monoclinic GePtSb(010) surface in P2₁/c, 9.7 Å film by SG4 => vacuum work function 4.60 eV
AlCe₂Ru₂, film, in (010) orientation,, about 10 Å thick, with La for the outermost Ce by r2SCAN => vacuum work function 2.41 eV
monoclinic Bi₅La₆Sb(010) surface in C2/m, 20.8 Å film by rev-vdW-DF2 => vacuum work function 3.68 eV
hexagonal PPd₆Sb₂(10-10) surface in P-62m, 12.0 Å film by SCAN+rVV10 => vacuum work function 4.75 eV
tetragonal AuCa₂Pt(110) surface in P4/mmm, 9.9 Å film by HSE03 => vacuum work function 2.86 eV
Cu8Ge in I4/mmm, (100) surface, 7.6 Å film by HSE06 => vacuum work function 4.42 eV
BaNiSn2 in R-3m, (11-20) surface, 6.5 Å film by PBEsol => vacuum work function 3.37 eV
NiCuTe, (001) film, about 12 Å thick (on the ordered crystal's own axes), with Mn for the outermost Cu by LDA => vacuum work function 3.91 eV
RuAl2 in I4/mmm, (101) surface, 5.9 Å film by r2SCAN => vacuum work function 4.42 eV
tetragonal Ga₂HfMo₂(101) surface in P4/mbm, 10.6 Å film by HSE06 => vacuum work function 3.67 eV
KTe₂Zr, film, in (11-20) orientation,, about 8 Å thick (on the ordered crystal's own axes), with Cs for the outermost K by HSE06 => vacuum work function 2.94 eV
tetragonal IrLa₂Pd(110) surface in P4/mmm, 10.1 Å film by PBEsol => vacuum work function 2.70 eV